According to r2SCAN+rVV10, ScAg2Zn3 (space group #123) has a charge-current spin polarization Pj (majority spin positive) of -9 %, a root-mean-square Fermi speed ⟨v_F²⟩^(1/2) of 6.55 10⁵ m/s, a lowest intraband plasma frequency over all polarization directions of 5.32 eV, a bulk resistivity times mean free path, ρ0λ of 11.0 10⁻¹⁶ Ω m², a best-axis resistivity scaling figure of merit ρ0 × λ of 10.0 10⁻¹⁶ Ω m² and a worst-axis ρλ product of 13.8 10⁻¹⁶ Ω m².

According to r2SCAN, Zr2Ga3 (space group Fdd2) has a charge-current spin polarization Pj (majority spin positive) of 0.0 %, a lowest intraband plasma frequency over all polarization directions of 2.58 eV, a maximum plasma frequency over all directions of 4.09 eV, a bulk resistivity times mean free path, ρ0λ of 19.7 10⁻¹⁶ Ω m², a best-axis resistivity scaling figure of merit ρ0 × λ of 13.7 10⁻¹⁶ Ω m² and a worst-axis ρλ product of 27.7 10⁻¹⁶ Ω m².

At the r2SCAN+rVV10 level, ThP2 (space group #62) shows a charge-current spin polarization Pj (majority spin positive) of 0.0 %, a root-mean-square Fermi speed ⟨v_F²⟩^(1/2) of 3.04 10⁵ m/s, a lowest intraband plasma frequency over all polarization directions of 0.74 eV, a bulk resistivity times mean free path, ρ0λ of 144.5 10⁻¹⁶ Ω m², a best-axis resistivity scaling figure of merit ρ0 × λ of 104.2 10⁻¹⁶ Ω m² and a worst-axis ρλ product of 246.7 10⁻¹⁶ Ω m².

According to r2SCAN, RhSn4 (space group P3121) has a charge-current spin polarization Pj (majority spin positive) of 0.0 %, a lowest intraband plasma frequency over all polarization directions of 1.93 eV, a maximum plasma frequency over all directions of 2.82 eV, a bulk resistivity times mean free path, ρ0λ of 37.4 10⁻¹⁶ Ω m², a best-axis resistivity scaling figure of merit ρ0 × λ of 25.5 10⁻¹⁶ Ω m² and a worst-axis ρλ product of 48.8 10⁻¹⁶ Ω m².

At the r2SCAN level, Ca2Pd2Be (space group #71) shows a charge-current spin polarization Pj (majority spin positive) of 0.0 %, a lowest intraband plasma frequency over all polarization directions of 4.13 eV, a maximum plasma frequency over all directions of 6.31 eV, a bulk resistivity times mean free path, ρ0λ of 13.4 10⁻¹⁶ Ω m², a best-axis resistivity scaling figure of merit ρ0 × λ of 9.5 10⁻¹⁶ Ω m² and a worst-axis ρλ product of 17.9 10⁻¹⁶ Ω m².

At the r2SCAN+rVV10 level, thorium tritelluride (space group #63) shows a charge-current spin polarization Pj (majority spin positive) of 0.0 %, a root-mean-square Fermi speed ⟨v_F²⟩^(1/2) of 10.17 10⁵ m/s, a lowest intraband plasma frequency over all polarization directions of 0.38 eV, a bulk resistivity times mean free path, ρ0λ of 21.9 10⁻¹⁶ Ω m², a best-axis resistivity scaling figure of merit ρ0 × λ of 14.5 10⁻¹⁶ Ω m² and a maximum plasma frequency over all directions of 5.99 eV.

At the r2SCAN+rVV10 level, Sr3In4Pb (space group Cmcm) shows a charge-current spin polarization Pj (majority spin positive) of 0.0 %, a root-mean-square Fermi speed ⟨v_F²⟩^(1/2) of 4.77 10⁵ m/s, a lowest intraband plasma frequency over all polarization directions of 1.34 eV, a bulk resistivity times mean free path, ρ0λ of 76.8 10⁻¹⁶ Ω m², a best-axis resistivity scaling figure of merit ρ0 × λ of 51.2 10⁻¹⁶ Ω m² and a worst-axis ρλ product of 138.8 10⁻¹⁶ Ω m².

At the r2SCAN level, Tc4Fe2GeSb (space group #166) shows a charge-current spin polarization Pj (majority spin positive) of 0.0 %, a lowest intraband plasma frequency over all polarization directions of 3.29 eV, a maximum plasma frequency over all directions of 3.77 eV, a bulk resistivity times mean free path, ρ0λ of 13.5 10⁻¹⁶ Ω m², a best-axis resistivity scaling figure of merit ρ0 × λ of 12.6 10⁻¹⁶ Ω m² and a worst-axis ρλ product of 15.8 10⁻¹⁶ Ω m².

According to r2SCAN+rVV10, PrRh2IrB2 (space group #180) has a charge-current spin polarization Pj (majority spin positive) of 0.0 %, a root-mean-square Fermi speed ⟨v_F²⟩^(1/2) of 5.03 10⁵ m/s, a lowest intraband plasma frequency over all polarization directions of 2.91 eV, a bulk resistivity times mean free path, ρ0λ of 12.3 10⁻¹⁶ Ω m², a best-axis resistivity scaling figure of merit ρ0 × λ of 5.9 10⁻¹⁶ Ω m² and a worst-axis ρλ product of 27.7 10⁻¹⁶ Ω m².

According to r2SCAN+rVV10, NiAs-type nickel(II) telluride (space group #194) has a charge-current spin polarization Pj (majority spin positive) of 0.0 %, a root-mean-square Fermi speed ⟨v_F²⟩^(1/2) of 5.26 10⁵ m/s, a lowest intraband plasma frequency over all polarization directions of 5.16 eV, a bulk resistivity times mean free path, ρ0λ of 9.4 10⁻¹⁶ Ω m², a best-axis resistivity scaling figure of merit ρ0 × λ of 7.3 10⁻¹⁶ Ω m² and a worst-axis ρλ product of 10.9 10⁻¹⁶ Ω m².

According to r2SCAN, TaNi3 (space group #11) has a charge-current spin polarization Pj (majority spin positive) of 0.0 %, a lowest intraband plasma frequency over all polarization directions of 2.11 eV, a maximum plasma frequency over all directions of 3.40 eV, a bulk resistivity times mean free path, ρ0λ of 20.9 10⁻¹⁶ Ω m², a best-axis resistivity scaling figure of merit ρ0 × λ of 13.9 10⁻¹⁶ Ω m² and a worst-axis ρλ product of 35.1 10⁻¹⁶ Ω m².

At the r2SCAN+rVV10 level, Li3SrGeN2 (space group P21/m) shows a charge-current spin polarization Pj (majority spin positive) of 0.0 %, an electron group velocity at the Fermi surface of 8.12 10⁵ m/s, a lowest intraband plasma frequency over all polarization directions of 0.40 eV, a bulk resistivity times mean free path, ρ0λ of 46.3 10⁻¹⁶ Ω m², a best-axis resistivity scaling figure of merit ρ0 × λ of 16.2 10⁻¹⁶ Ω m² and a maximum plasma frequency over all directions of 4.95 eV.

According to r2SCAN+rVV10, Lu2ZrSb2 (space group #129) has a charge-current spin polarization Pj (majority spin positive) of 0.0 %, a root-mean-square Fermi speed ⟨v_F²⟩^(1/2) of 3.69 10⁵ m/s, a lowest intraband plasma frequency over all polarization directions of 0.52 eV, a bulk resistivity times mean free path, ρ0λ of 30.3 10⁻¹⁶ Ω m², a best-axis resistivity scaling figure of merit ρ0 × λ of 20.6 10⁻¹⁶ Ω m² and a worst-axis ρλ product of 635.5 10⁻¹⁶ Ω m².

At the r2SCAN level, TaPt6Sb (space group #11) shows a charge-current spin polarization Pj (majority spin positive) of 0.0 %, a lowest intraband plasma frequency over all polarization directions of 1.82 eV, a maximum plasma frequency over all directions of 3.82 eV, a bulk resistivity times mean free path, ρ0λ of 22.7 10⁻¹⁶ Ω m², a best-axis resistivity scaling figure of merit ρ0 × λ of 12.7 10⁻¹⁶ Ω m² and a worst-axis ρλ product of 46.0 10⁻¹⁶ Ω m².

According to r2SCAN, Nb2V3Ga (space group #166) has a charge-current spin polarization Pj (majority spin positive) of 0.0 %, a lowest intraband plasma frequency over all polarization directions of 1.51 eV, a maximum plasma frequency over all directions of 2.73 eV, a bulk resistivity times mean free path, ρ0λ of 21.0 10⁻¹⁶ Ω m², a best-axis resistivity scaling figure of merit ρ0 × λ of 16.2 10⁻¹⁶ Ω m² and a worst-axis ρλ product of 51.5 10⁻¹⁶ Ω m².

At the r2SCAN level, CaMg2Pt2 (space group #139) shows a charge-current spin polarization Pj (majority spin positive) of 0.0 %.

According to r2SCAN, NbV2 (space group #194) has a charge-current spin polarization Pj (majority spin positive) of 0.0 %, a lowest intraband plasma frequency over all polarization directions of 2.41 eV, a maximum plasma frequency over all directions of 2.44 eV, a bulk resistivity times mean free path, ρ0λ of 18.8 10⁻¹⁶ Ω m², a best-axis resistivity scaling figure of merit ρ0 × λ of 18.4 10⁻¹⁶ Ω m² and a worst-axis ρλ product of 19.0 10⁻¹⁶ Ω m².

According to r2SCAN+rVV10, K3Pd2AuH7 (space group #123) has a charge-current spin polarization Pj (majority spin positive) of 0.0 %, a root-mean-square Fermi speed ⟨v_F²⟩^(1/2) of 8.13 10⁵ m/s, a lowest intraband plasma frequency over all polarization directions of 4.67 eV, a bulk resistivity times mean free path, ρ0λ of 19.5 10⁻¹⁶ Ω m², a best-axis resistivity scaling figure of merit ρ0 × λ of 18.7 10⁻¹⁶ Ω m² and a worst-axis ρλ product of 21.2 10⁻¹⁶ Ω m².

At the r2SCAN level, Pd2Be (space group #139) shows a charge-current spin polarization Pj (majority spin positive) of 0.0 %, a lowest intraband plasma frequency over all polarization directions of 6.62 eV, a maximum plasma frequency over all directions of 7.41 eV, a bulk resistivity times mean free path, ρ0λ of 9.1 10⁻¹⁶ Ω m², a best-axis resistivity scaling figure of merit ρ0 × λ of 8.7 10⁻¹⁶ Ω m² and a worst-axis ρλ product of 10.0 10⁻¹⁶ Ω m².

At the r2SCAN+rVV10 level, Ca2Ni(CN2)N (space group #127) shows a charge-current spin polarization Pj (majority spin positive) of 0.0 %, a root-mean-square Fermi speed ⟨v_F²⟩^(1/2) of 5.53 10⁵ m/s, a lowest intraband plasma frequency over all polarization directions of 0.34 eV, a bulk resistivity times mean free path, ρ0λ of 50.9 10⁻¹⁶ Ω m², a best-axis resistivity scaling figure of merit ρ0 × λ of 17.2 10⁻¹⁶ Ω m² and a plasma frequency along the direction where it is highest of 4.01 eV.

According to r2SCAN+rVV10, KCu6S2 (space group #139) has a charge-current spin polarization Pj (majority spin positive) of 0.0 %, a root-mean-square Fermi speed ⟨v_F²⟩^(1/2) of 6.16 10⁵ m/s, a lowest intraband plasma frequency over all polarization directions of 0.89 eV, a bulk resistivity times mean free path, ρ0λ of 33.3 10⁻¹⁶ Ω m², a best-axis resistivity scaling figure of merit ρ0 × λ of 23.1 10⁻¹⁶ Ω m² and a worst-axis ρλ product of 294.4 10⁻¹⁶ Ω m².

At the r2SCAN+rVV10 level, Y3ThC4Cl4 (space group #8) shows a charge-current spin polarization Pj (majority spin positive) of 0.0 %, a root-mean-square Fermi speed ⟨v_F²⟩^(1/2) of 6.44 10⁵ m/s, a lowest intraband plasma frequency over all polarization directions of 0.23 eV, a bulk resistivity times mean free path, ρ0λ of 26.8 10⁻¹⁶ Ω m², a best-axis resistivity scaling figure of merit ρ0 × λ of 14.6 10⁻¹⁶ Ω m² and a maximum plasma frequency over all directions of 4.97 eV.

At the r2SCAN level, RuP3 (space group #62) shows a charge-current spin polarization Pj (majority spin positive) of 0.0 %, a lowest intraband plasma frequency over all polarization directions of 1.73 eV, a maximum plasma frequency over all directions of 2.62 eV, a bulk resistivity times mean free path, ρ0λ of 26.3 10⁻¹⁶ Ω m², a best-axis resistivity scaling figure of merit ρ0 × λ of 17.7 10⁻¹⁶ Ω m² and a worst-axis ρλ product of 41.2 10⁻¹⁶ Ω m².

According to r2SCAN+rVV10, Nb4C2PF2 (space group R3m) has a charge-current spin polarization Pj (majority spin positive) of 0.0 %, a root-mean-square Fermi speed ⟨v_F²⟩^(1/2) of 5.64 10⁵ m/s, a lowest intraband plasma frequency over all polarization directions of 0.17 eV, a bulk resistivity times mean free path, ρ0λ of 15.5 10⁻¹⁶ Ω m², a best-axis resistivity scaling figure of merit ρ0 × λ of 10.4 10⁻¹⁶ Ω m² and a maximum plasma frequency over all directions of 5.42 eV.